strained cells' levels (r2SCAN, without spin-orbit coupling) gives CsNbWTe4 (#57) (temperature: 600, bands: hse06, carriers: holes, doping: 19) a DP constant for holes of 1.0 eV.

strained cells' levels (r2SCAN, without spin-orbit coupling) predicts that Nb3Sb2Te5 (#217) (temperature: 600, bands: hse06, carriers: holes, doping: 19) has a DP constant for holes of 2.7 eV.

strained cells' levels (r2SCAN, without spin-orbit coupling) predicts that ordered Ga0.5Al0.5Te (#160) (temperature: 600, bands: hse06, carriers: holes, doping: 19) has a DP constant for holes of 3.1 eV.

strained cells' levels (r2SCAN, without spin-orbit coupling) gives ordered Mg0.5Zn0.5Sb2 (#22) (temperature: 600, bands: hse06, carriers: holes, doping: 19) a DP constant for holes of 1.8 eV.

strained cells' levels (r2SCAN, without spin-orbit coupling) predicts that Ca7Si2Bi2 (#166) (temperature: 900, bands: hse06, carriers: holes, doping: 19) has a DP constant for holes of 2.6 eV.

strained cells' levels (r2SCAN, without spin-orbit coupling) predicts that CaLa2Te4 (I-42d) has a DP constant for holes of 2.0 eV.

strained cells' levels (r2SCAN, without spin-orbit coupling) gives Ba2Cu2O5 (#33) a DP constant for holes of 0.6 eV.

strained cells' levels (r2SCAN, without spin-orbit coupling) gives Sn6As7P (C2) (temperature: 900, bands: hse06, carriers: holes, doping: 19) a DP constant for holes of 1.3 eV.

strained cells' levels (r2SCAN, without spin-orbit coupling) predicts that Se2S (#5) (temperature: 600, bands: hse06, carriers: holes, doping: 19) has a DP constant for holes of 1.3 eV.

strained cells' levels (r2SCAN, without spin-orbit coupling) gives ZrAuIn (#216) (temperature: 900, bands: hse06, carriers: holes, doping: 19) a DP constant for holes of 1.3 eV.

strained cells' levels (r2SCAN, without spin-orbit coupling) gives Bi3ScS6 (#148) a DP constant for holes of 1.0 eV.

strained cells' levels (r2SCAN, without spin-orbit coupling) predicts that Y3Ag2AuTe6 (#157) (temperature: 900, bands: hse06, carriers: holes, doping: 19) has a DP constant for holes of 2.0 eV.

strained cells' levels (r2SCAN, without spin-orbit coupling) gives Pb2PoTe (#227) (temperature: 300, bands: hse06, carriers: holes, doping: 19) a DP constant for holes of 2.6 eV.

strained cells' levels (r2SCAN, without spin-orbit coupling) predicts that AgCuMgGeTe4 (#82) (temperature: 900, bands: hse06, carriers: holes, doping: 19) has a DP constant for holes of 1.6 eV.